Simulation summary

WTi2SiC4 (P3m1, No. 156), (11-20) face, 6.5 Å film
functional: r2SCAN meta-GGA
⟨d_NN⟩: 1.921 angstrom
height difference between the highest and lowest nuclei in the film: 4.989 angstrom
shortest interatomic distance: 1.788 angstrom

Li6UO6 (R-3m, No. 166), (10-11) face, 10.3 Å film
functional: HSE06 hybrid DFT
⟨d_NN⟩: 1.925 angstrom
height difference between the highest and lowest nuclei in the film: 8.534 angstrom
shortest interatomic distance: 1.877 angstrom

CoGaGe (P4/nmm, No. 129), (1 0 0) face, 5.9 Å film
functional: DFT (PBEsol)
⟨d_NN⟩: 2.379 angstrom
height difference between the highest and lowest nuclei in the film: 4.327 angstrom
shortest interatomic distance: 2.313 angstrom

Sc2TeSe (P6_3/mmc, No. 194), (11-20) face, 3.9 Å film
functional: r2SCAN meta-GGA
⟨d_NN⟩: 2.688 angstrom
height difference between the highest and lowest nuclei in the film: 3.126 angstrom
shortest interatomic distance: 2.630 angstrom

IrCuZnGa (I-4m2, No. 119), (1 0 0) face, 5.7 Å film
functional: r2SCAN meta-GGA
⟨d_NN⟩: 2.548 angstrom
height difference between the highest and lowest nuclei in the film: 4.123 angstrom
shortest interatomic distance: 2.451 angstrom

TiAl8 (I4/mmm), (001) surface, 5.8 Å film
functional: r2SCAN meta-GGA
⟨d_NN⟩: 2.782 angstrom
height difference between the highest and lowest nuclei in the film: 3.971 angstrom
shortest interatomic distance: 2.733 angstrom

TiTa2Nb2 (C2/m, No. 12), (1 0 0) face, 6.7 Å film
functional: r2SCAN meta-GGA
⟨d_NN⟩: 2.719 angstrom
height difference between the highest and lowest nuclei in the film: 4.980 angstrom
shortest interatomic distance: 2.704 angstrom

ErZn, slab model of the (110) surface, about 7 Å thick, with La for the outermost Er
functional: DFT (PBEsol)
⟨d_NN⟩: 3.002 angstrom
out-of-plane distance between the outermost atoms: 5.233 angstrom
substituent–host nearest-neighbor distance in the film: 3.045 angstrom